DFT results

Compound, Symmetry, Case, Functional, Remark, Result
KCsS, P4/nmm, -, PET-OMAD-S (machine-learned potential), -, formation energy -1.08 eV per atom
C3S2, Cmce, under 1 GPa pressure, HSE06+D3, without LO-TO splitting, highest zone-center phonon frequency 2236 cm⁻¹
Tl2CdZnF6, P4/mmm, -, optB88-vdW, doubtful, hole mass (harmonic mean over directions) 0.940 m_e
NbTe2Cl2, C2/m, -, HSE06+D3(BJ), -, volume 25.5 Å³ per atom
Na3H2At, I4/mmm, "(001) biaxial strain, ε = +2%", r²SCAN, -, computed smallest direct gap 4.041 eV
Pd5Mg, Cmmm, -, HISS, -, lowest optical phonon at the zone centre (negative if imaginary) 111.0 cm⁻¹
ordered PbS0.8Se0.2, I4/mmm, -, GGA-PBEsol, without LO-TO splitting, highest zone-center phonon frequency 218 cm⁻¹
chalcopyrite InLiTe2, -, -, r²SCAN, -, highest zone-centre vibration of the computed cell 315.7 cm⁻¹